tetragonal Ba₆MgAu (#139) was studied in r2SCAN, where its calculated bandgap energy equals 0.0 eV.
Within revPBE0, LuI3O9 (P21/c) (on the lattice of EuI3O9) is found to have a calculated bandgap energy of 5.4 eV.